{"compound": "Si dangling bond backed by two C and one N near the nitrided SiO2/4H-SiC(11-20) interface", "system": "0.6 Å into the 4H-SiC from interface 1, total charge -1, reaction: Si-H + H in a bond of the channel → bare Si + H2", "method": "DFT-HSE06", "remark": "one path at one site in one model; this method missed its lab check", "energy of the initial state relative to the neutral dangling bond alone, H2 in the gas and an electron at the conduction edge of 4H-SiC [eV]": 1.18, "energy of the final state relative to the neutral dangling bond alone, H2 in the gas and an electron at the conduction edge of 4H-SiC [eV]": -0.12}